| Compound | Case | Theory | Remark | off-centre shift of yttrium relative to the lattice site [Å] |
|---|---|---|---|---|
| cubic BP | substitutional Y impurity at the B site, q = +2, with off-site relaxation of the yttrium atom | r²SCAN | rough, as its electronic state depends on the k-points; its structure depends on the supercell's size | 0.74 |